o-hafnium oxide (Pca2$_{1}$), Si substituting for Hf, charge -1, C1 symmetry by HSE06 at r2SCAN's lattice => ⟨d(Si–O)⟩ over 3 O neighbors of the defect Si 1.688 angstrom